Calculated properties

(101)-oriented α-cristobalite SiO₂ with a single-silanol surface concentration of 4.9 × 10¹⁴ cm⁻², Cl atom (bonded to 2 Al) of intact adsorbed Al2Cl6, coverage 0.61 per nm²
functional: PBEsol ΔSCF on r2SCAN+rVV10 geometries
remark: its lab check passed, but had no case like this; partly dissociated, with a bond stretched by over 18%; at best metastable, as a reacted form is lower
chlorine 2p3/2 ionisation energy referred to the adsorbate-free surface's vacuum level after calibration against a single measured line: 206.09 eV

Cl/Si(001)-(2×1), Cl-covered everywhere but the reaction site, reaction Ge2H6(g) → GeH3* + GeH3* (dissociative adsorption) at the two atoms of one dimer (bare Si and bare Si), 2.36 nm² cell
functional: transition-state theory on r2SCAN+rVV10
remark: this method missed its lab check on barriers; a lower path may exist
log10 k_ads→TS (k in s⁻¹) at 800 °C: 8.7
log10 k_ads→TS (k in s⁻¹) at 1000 °C: 9.4